DFT results

- bixbyite diindium trioxide, silver hopping between interstitial positions, singly positive: RPA+ on HSE06's orbitals (remark: this method missed its lab check) E_m (3D) 1.25 eV